ScAs (100)/ZnSe (110) | r²SCAN+rVV10 | shortest nearest-neighbor distance across the interface 2.54 angstrom | interface dipole barrier -0.70 eV